Calculated properties

With LAK on r²SCAN geometries, we obtain for a Ga atom (bonded to 4 O; 3.63 Å from the defect) at an O vacancy (charge +2; the missing O was bonded to 2 In and 1 Ga; nearest metals Ga at 1.7 Å, In at 2.5 Å, In at 2.7 Å, Zn at 3.1 Å and In at 3.4 Å) in reduced-density amorphous InGaZnO4 (ρ = 4.75 g cm⁻³) (remark: such values missed their lab check; a learned potential made the glass) a quadrupole coupling C_Q of ⁷¹Ga of -28.3 MHz.